We ran DFT (PBEsol) on Y₄Ni₄Ga in C2/m and found that its theoretical band-gap energy is 0.00 eV.
When the (110) V₂In surface in I4/mmm (6.7 Å film) is calculated with HSE06 hybrid DFT, the theoretical band-gap energy is 0.00 eV.